Computed values

Within OFR2, NbZr3Se6Te2 (P3m1) (remark: doubtful: it includes the strain energy of another functional's geometry) is found to have a formation energy of -1.08 eV/atom. NaBaHgBi (F-43m) was studied in PBEsol, where its formation energy equals -0.63 eV/atom. Within r2SCAN, Ba5P4 (Cmce) is found to have a formation energy of -1.26 eV/atom. Within r2SCAN-L, FeNi8Cu2 (C2/m) (remark: doubtful: it includes the strain energy of another functional's geometry) is found to have a formation energy of 0.00 eV/atom.